{"formula": "Ga3AlNP3", "sg": "Pmm2", "xc": "PET-MAD-S 1.6 (machine-learned potential)", "bulk modulus [GPa]": 99}